crystal	symmetry	case	functional	remark	result
Hf3Zr2Ge3	P6_3/mcm, no. 193	In_Ge, 1 in 12	rev-vdW-DF2	-	density of states within about 0.4 eV of the Fermi level 0.517 states/eV per atom
marcasite-type ruthenium dinitride	-	Ni_Ru, 1 in 8	DFT (LDA)	-	density of states within about 0.4 eV of the Fermi level 0.472 states/eV per atom
SnGe11	P1, no. 1	Al_Ge (site 9 of 11), 1 in 33	hybrid DFT (HSE06)	-	density of states within about 0.4 eV of the Fermi level 0.115 states/eV per atom
Ti5IrGa2	I4/mmm, no. 139	neutral Ir_Ga, 32-atom cell	HISS	-	density of states within about 0.4 eV of the Fermi level 0.505 states/eV per atom
Ti4RuAlN2	P-6m2, no. 187	Sn_Ru, 1 in 4	DFT (PBEsol)	-	density of states within about 0.4 eV of the Fermi level 0.534 states/eV per atom
Pd3AgCu2	P-3m1, no. 164	neutral V_Ag, 54-atom cell	DFT (PBEsol)	-	density of states within about 0.4 eV of the Fermi level 0.577 states/eV per atom
RhNiCu2	I-4m2, no. 119	-	DFT (PBEsol)	-	density of states within about 0.4 eV of the Fermi level 1.151 states/eV per atom; spin polarisation near the Fermi level -26.94 %; largest spin moment on one atom 0.558 μB
CdO	Fm-3m	-	r²SCAN+rVV10	doubtful: the average over energy may be far from the value at the Fermi level itself, and can even change the other way	density of states within about 0.4 eV of the Fermi level 0.167 states/eV per atom
CaPd2Ga3	P6/mmm	Al substituting for Ga, 1 in 18	DFT (PBEsol)	-	density of states within about 0.4 eV of the Fermi level 0.434 states/eV per atom
LaRhSb2	C2/m, no. 12	Ni_Rh, 1 in 8	DFT (r2SCAN)	-	density of states within about 0.4 eV of the Fermi level 0.607 states/eV per atom
Nb3In	P4/mmm, no. 123	neutral Nb_In, 32-atom cell	hybrid DFT (HSE06)	-	density of states within about 0.4 eV of the Fermi level 0.546 states/eV per atom
Ba2Pd4CuSn3	P-4m2, no. 115	-	r²SCAN+SOC	-	density of states within about 0.4 eV of the Fermi level 0.548 states/eV per atom